DFT results

* non-crystalline Ga-Zn oxide of metal composition Ga:Zn = 1:1, O atom (of a hydroxyl; neighbours Ga at 1.87 Å (which has 4 O), Ga at 2.06 Å (5 O); H at 0.972 Å; 0.97 Å from the defect) at interstitial H (charge +1; as a hydroxyl; nearest metals Ga at 2.4 Å, Ga at 2.4 Å, Ga at 2.9 Å, Ga at 3.1 Å and Ga at 3.7 Å): LAK with a full core hole on r2SCAN geometries (remark: such values missed their lab check; a learned potential made the glass) shift of the onset of the O K-edge absorption (relative to the same atom without the defect) 1.73 eV, shift of the centroid of the O K-edge absorption (relative to the same atom without the defect) 0.67 eV